Calculated properties

* theta-Al2O3 in C2/m, element: Al: GIPAW in r²SCAN-L, on the structure from r²SCAN mean ²⁷Al isotropic chemical shift δ_iso 46 ppm, maximum span Ω of the ²⁷Al magnetic shielding tensor 16 ppm